First-principles data

BaBeF4 [No. 88] was studied in DD-r2SCANH with spin-orbit coupling, where its bandgap difference (lowest direct − fundamental, DD-r2SCANH) equals 0.09 eV.